IrGe (Pnma, no. 62); r2SCAN+SOC; near-Fermi-level density of states (DOS, window half-width ≈ 0.4 eV): 0.512 states/eV per atom
PdCo2Fe2Ni2 (Pm, no. 6), Pm order with 46% unlike pairs; DFT-r2SCAN; near-Fermi-level density of states (DOS, window half-width ≈ 0.4 eV): 0.892 states/eV per atom; degree of spin polarisation around EF: -70.12 %; largest atomic spin magnetic moment: 2.885 Bohr magnetons
SnVTa2Se8 (P3m1, no. 156), -3% uniaxial strain along [11-20]; optB88-vdW; near-Fermi-level density of states (DOS, window half-width ≈ 0.4 eV): 0.487 states/eV per atom; degree of spin polarisation around EF: 31.30 %; largest atomic spin magnetic moment: 1.378 Bohr magnetons
Ba3CaRu2O9 (P-3m1); DFT (LDA); near-Fermi-level density of states (DOS, window half-width ≈ 0.4 eV): 0.608 states/eV per atom
CuO (P21/c, no. 14), on the lattice of AgO; DFT-PBEsol; near-Fermi-level density of states (DOS, window half-width ≈ 0.4 eV): 0.870 states/eV per atom
TaNbS4 (P1); rev-vdW-DF2; near-Fermi-level density of states (DOS, window half-width ≈ 0.4 eV): 0.667 states/eV per atom; energy relative to the ordered Pm structure: 0.407 meV/atom
Co6SnTeSe (I4mm), no spin; DFT-HSE06; near-Fermi-level density of states (DOS, window half-width ≈ 0.4 eV): 0.433 states/eV per atom
ZrHf2GeSe8 (Cmmm, no. 65); DFT-r2SCAN; near-Fermi-level density of states (DOS, window half-width ≈ 0.4 eV): 0.374 states/eV per atom
Mo15Ti (Pm-3m, no. 221); DFT-r2SCAN (remark: doubtful); near-Fermi-level density of states (DOS, window half-width ≈ 0.4 eV): 0.498 states/eV per atom
RuGe3O8 (Immm), on the lattice of RuIr3O8; DFT-PBEsol; near-Fermi-level density of states (DOS, window half-width ≈ 0.4 eV): 0.158 states/eV per atom; degree of spin polarisation around EF: -29.37 %; largest atomic spin magnetic moment: 1.032 Bohr magnetons
Ag12W (Im-3, no. 204); optB88-vdW; near-Fermi-level density of states (DOS, window half-width ≈ 0.4 eV): 0.527 states/eV per atom
ZnNi3V2 (P4/mmm, no. 123); DFT (LDA); near-Fermi-level density of states (DOS, window half-width ≈ 0.4 eV): 0.800 states/eV per atom
ordered MgHf0.5Zr0.5RhGa (Fmm2, no. 42); DFT-HSE06; near-Fermi-level density of states (DOS, window half-width ≈ 0.4 eV): 0.346 states/eV per atom
Fe3PdPtNi7 (Pmmm); DFT-HSE06; near-Fermi-level density of states (DOS, window half-width ≈ 0.4 eV): 0.259 states/eV per atom; degree of spin polarisation around EF: -23.03 %; largest atomic spin magnetic moment: 3.631 Bohr magnetons
VBaSe2H (P4/mmm, no. 123); N12 (remark: not the ground state); near-Fermi-level density of states (DOS, window half-width ≈ 0.4 eV): 0.719 states/eV per atom; largest atomic spin magnetic moment: 1.684 Bohr magnetons
BiIn2S4 (Imma, no. 74), +4.5% uniaxial strain along [010]; DFT-PBEsol (remark: doubtful: the average over energy may be far from the value at the Fermi level itself, and can even change the other way); near-Fermi-level density of states (DOS, window half-width ≈ 0.4 eV): 0.260 states/eV per atom